r2SCAN gives the (10-10) surface of Sc4Au3Sn (space group R-3m) (4.2 Å film) a work function of 3.57 eV.